AlHMe2 adsorbed on hydroxylated anatase TiO2(001), with 4.7 terminal OH per nm², molecular adsorbate, areal density 0.78 nm⁻²; ωB97M-V//r2SCAN+rVV10 (remark: not checked against measurements; the real surface's reconstruction is left out; counts from the monomer, though the vapour can be largely dimers; at best metastable, as a reacted form is lower in r2SCAN+rVV10); adsorption energy E_ads (negative = exothermic) -1.60 eV
NH3 adsorbed on bare zinc-blende ZnS(110), molecular adsorbate, areal density 0.82 nm⁻²; HSE06-D3//r2SCAN+rVV10 (remark: the same calculation in r2SCAN+rVV10 missed its lab check); adsorption energy E_ads (negative = exothermic) -1.29 eV
SiH2Cl2 on Si/Ti-terminated Ti5Si3(0001); r2SCAN+rVV10//rev-vdW-DF2 (remark: the same calculation in rev-vdW-DF2 missed its lab check; run without spin, with rev-vdW-DF2's change with spin added; the program warned about an electronic state; some starts fell apart, so it may be short-lived); E_ads (negative if bound) -2.83 eV; formation energy w.r.t. HCl(g) + SiH4(g) + H2(g) -4.50 eV
MoOCl4 on α-cristobalite SiO2(101) with 2.4 trimethylsiloxy and 2.4 OH groups per nm², molecular adsorbate, areal density 0.61 nm⁻²; ωB97M-V//r2SCAN+rVV10 (remark: not checked against measurements; one of several forms of this termination); adsorption energy E_ads (negative = exothermic) -0.61 eV
Hf(NMe2)4 adsorbed on bare TiN(111), ending in Ti, molecular adsorbate, areal density 0.68 nm⁻²; r2SCAN+rVV10 (remark: this method missed its lab check; the slab's magnetism is unchecked; the slab's magnetism is probably much exaggerated; at best metastable, as a reacted form is lower in r2SCAN+rVV10); adsorption energy E_ads (negative = exothermic) -3.36 eV
Rh(CH2CHCH2)(CO)2 adsorbed on Al/Rh-terminated RhAl(110); optB88-vdW//rev-vdW-DF2 (remark: the same calculation in rev-vdW-DF2 missed its lab check); E_ads (negative if bound) -2.89 eV; E_f (vs. Rh(s), CH4(g), H2O(g), H2(g)) 4.55 eV
HCHO on the (321) surface of molybdenum; rev-vdW-DF2 (remark: this method missed its lab check); E_ads (negative if bound) -2.52 eV; formation energy w.r.t. CH4(g) + H2O(g) + H2(g) -0.19 eV
iPrOH adsorbed on β-Si3N4(0001) with 6.0 F and 6.0 NH per nm², coverage 0.67 per nm², intact; RPBE-D3//r2SCAN+rVV10 (remark: not checked against measurements); adsorption energy E_ads (negative = exothermic) -0.54 eV
MeSH adsorbed on hydroxylated monoclinic HfO2(-111), with 2.3 terminal OH and 2.3 bridging OH per nm², coverage 0.76 per nm², intact; HSE06-D3//r2SCAN+rVV10 (remark: not checked against measurements); adsorption energy E_ads (negative = exothermic) -1.11 eV
SiH3(NMe2) adsorbed on bare amorphous InGaZnO4, coverage 0.86 per nm², intact; RPBE-D3//r2SCAN+rVV10 (remark: not checked against measurements; one small patch, and a learned potential made the glass; at best metastable, as a reacted form is lower in r2SCAN+rVV10); adsorption energy E_ads (negative = exothermic) -1.78 eV
AlH2(Me-amd) on Al/Ni-terminated NiAl(110), Me-amd: N,N'-dimethylacetamidinate; RPBE//rev-vdW-DF2 (remark: the same calculation in rev-vdW-DF2 missed its lab check); E_ads (negative if bound) -1.33 eV; E_f (vs. Al(s), CH4(g), NH3(g), H2(g)) 3.66 eV
AlEt3 adsorbed on hydroxylated wurtzite ZnO(10-10), with 3.0 terminal OH, 3.0 bridging OH and 3.0 H2O per nm², molecular adsorbate, areal density 0.75 nm⁻²; RPBE-D3//r2SCAN+rVV10 (remark: not checked against measurements; counts from the monomer, though the vapour can be largely dimers; a bond of the surface opens); adsorption energy E_ads (negative = exothermic) -1.67 eV